DFT results

Crystal	Space group	Method	Volume per atom [Å^3/atom]
NiSc6Cl10	P-1	r2SCAN+rVV10	22.6
ordered In0.5Ga0.5N	P3m1	DFT-HSE06	13.4